PET-OMat-S (machine-learned potential) run on Ba2SrPd9 (C2/m), neutral Ba interstitial, 36-atom cell, from the pure elements finished: E_f = 2.12 eV
DFT (r2SCAN) run on monoclinic CuTl₂AsO₄ (P2₁), neutral Tl vacancy (V_Tl) (3-fold site), 32-atom host supercell, chemical potentials taken from the elemental phases (remark: doubtful: it includes the strain energy of another functional's geometry) finished: E_f = 1.97 eV
hybrid DFT (HSE06) run on AuSn4Sb3 (Pmn21), neutral Au-on-Sn antisite (site 1 of 3), 32-atom cell, from the pure elements (remark: doubtful: it includes the strain energy of another functional's geometry) finished: E_f = 0.28 eV
PBEsol+D3(BJ) run on orthorhombic Sn₂GeSiO₈ (Imm2), neutral interstitial F atom (Fᵢ), 36-atom host supercell, chemical potentials taken from the elemental phases (remark: doubtful: it includes the strain energy of another functional's geometry) finished: E_f = 1.41 eV
SevenNet-l3i5+D3(BJ) (machine-learned potential) run on triclinic PdBaI₄O₁₂ (P1), neutral O vacancy (V_O) (site 4 of 12), 36-atom host supercell, chemical potentials taken from the elemental phases finished: E_f = 1.58 eV
r2SCAN+rVV10 run on monoclinic zirconium niobium nickel phosphide (ZrNbNiP) (P2₁/m), neutral Ni on the Zr site (Ni_Zr), 32-atom host supercell, chemical potentials taken from the elemental phases (remark: doubtful: it includes the strain energy of another functional's geometry) finished: E_f = 3.00 eV
LAK run on monoclinic Ba₂GeNAs (P2₁/m), neutral As vacancy (V_As), 40-atom host supercell, chemical potentials taken from the elemental phases (remark: doubtful: it includes the strain energy of another functional's geometry) finished: E_f = 2.17 eV
DFT (r2SCAN) run on BiSbSeTe2, neutral Sb vacancy (site 3 of 3) in a sheet, 30-atom cell, from the pure elements (remark: doubtful: the cell, or its vacuum, may be too small for this result) finished: E_f = 1.76 eV
HSE06+D3(BJ) run on Hf4SnSe9Te (Cm), neutral Hf vacancy (site 3 of 4), 30-atom cell, from the pure elements (remark: doubtful: it includes the strain energy of another functional's geometry) finished: E_f = 7.16 eV
hybrid DFT (HSE06) run on monoclinic intermetallic ZnSn₄ (C2/c), neutral interstitial Ar atom (Arᵢ), supercell of 30 atoms, under tin-rich conditions (remark: doubtful: it includes the strain energy of another functional's geometry) finished: E_f = 2.44 eV
PET-OMat-S (machine-learned potential) run on orthorhombic intermetallic IrNi₂CuAl₄ (Pmm2), neutral Ir vacancy (V_Ir) (next to 8 Al, 3 Cu and 3 Ir), 32-atom host supercell, chemical potentials taken from the elemental phases finished: E_f = 1.54 eV
hybrid DFT (HSE06) run on orthorhombic ordered TaW₂.₅Mo₀.₅ (Pbam), neutral Ta vacancy (V_Ta), 32-atom host supercell, chemical potentials taken from the elemental phases (remark: doubtful: it includes the strain energy of another functional's geometry) finished: E_f = 5.78 eV
r2SCAN+rVV10 run on tetragonal intermetallic FePdNi (I4mm), neutral Ni on the Fe site (Ni_Fe), 27-atom host supercell, chemical potentials taken from the elemental phases finished: E_f = -0.06 eV
DFT (r2SCAN) run on BaPdBiSb (P21/m), neutral Pd vacancy, 32-atom cell, from the pure elements (remark: doubtful: it includes the strain energy of another functional's geometry) finished: E_f = 0.87 eV
rVV10 run on Pb2Bi2S3Po2 (P-3m1), neutral H interstitial, 36-atom cell, from the pure elements (remark: doubtful: the cell's symmetry or starting geometry may have kept it from a lower structure) finished: E_f = 1.95 eV
r2SCAN+SOC run on Sc4IrPt2Zn (R-3m), neutral Zn vacancy, 32-atom cell, from the pure elements finished: E_f = 0.37 eV
DFT (PBEsol) run on tetragonal intermetallic Pd₄AuZn₅ (P4/mmm), neutral Zn vacancy (V_Zn) (site 1 of 3), 40-atom host supercell, chemical potentials taken from the elemental phases finished: E_f = 1.71 eV
DFT (r2SCAN) run on orthorhombic intermetallic Ba₂Au₅Ag₅ (Pmmm), neutral Ag vacancy (V_Ag) (next to 3 Ag and 5 Au), 24-atom host supercell, chemical potentials taken from the elemental phases finished: E_f = 0.68 eV
PET-OMat-S (machine-learned potential) run on Ca2SnGeSe4 (P2/m), neutral Ge vacancy, 32-atom cell, from the pure elements finished: E_f = 0.81 eV
PET-OMAD-S (machine-learned potential) run on Cs2BaSn2S4 (C2/m), neutral S vacancy (6-fold site), 27-atom cell, from the pure elements finished: E_f = 2.17 eV
DFT (r2SCAN) run on cubic barium iron bismuth oxide (Ba₄FeBi₃O₁₂) (Im-3m), neutral O vacancy (V_O) (next to 2 Bi), 40-atom host supercell, chemical potentials taken from the elemental phases (remark: doubtful) finished: E_f = 2.06 eV
DFT (PBEsol) run on monoclinic ordered Cd₀.₂Zn₀.₈S (Cm), neutral Cd interstitial (Cdᵢ), 30-atom host supercell, chemical potentials taken from the elemental phases finished: E_f = 3.66 eV
DFT (PBEsol) run on K2RuBr6 (C2/m), neutral K vacancy, 36-atom cell, from the pure elements finished: E_f = 3.92 eV
MACE-MPA-0 (machine-learned potential) run on Pb3Hf2TiO9 (P3m1), neutral Ti-on-Pb antisite (site 1 of 3), 30-atom cell, from the pure elements finished: E_f = -1.81 eV
PET-OMat-S (machine-learned potential) run on trigonal ZnCd₂SSe₂ (P3m1), neutral S vacancy (V_S) (next to 1 Cd and 3 Zn), 36-atom host supercell, chemical potentials taken from the elemental phases finished: E_f = 2.55 eV
PET-MAD-S 1.6 (machine-learned potential) run on Ir7In (Fm-3m), neutral In vacancy, 32-atom cell, In-rich finished: E_f = 1.41 eV
DFT (r2SCAN) run on UNi2Al3 (Cmmm), neutral Ni-on-U antisite, 36-atom cell, from the pure elements (remark: doubtful) finished: E_f = 3.34 eV
DFT (r2SCAN) run on VNi2Al (P4/mmm), neutral V-on-Ni antisite, 32-atom cell, from the pure elements finished: E_f = 0.85 eV
GAM run on TiCo7 (Fm-3m), neutral Co vacancy (next to 12 Co), 32-atom cell, Ti-rich (remark: doubtful: it includes the strain energy of another functional's geometry) finished: E_f = 3.00 eV
SevenNet-l3i5 (machine-learned potential) run on Rb2SiH5F (I4mm), neutral Rb vacancy, 36-atom cell, from the pure elements finished: E_f = 1.26 eV
DFT (r2SCAN) run on hexagonal intermetallic Mg₂NiAl₃ (P6₃/mmc), neutral Ni vacancy (V_Ni), 36-atom host supercell, chemical potentials taken from the elemental phases finished: E_f = 2.42 eV
DFT (PBEsol) run on KGeCl3 (P-1), neutral Ge interstitial, 30-atom cell, from the pure elements finished: E_f = 1.86 eV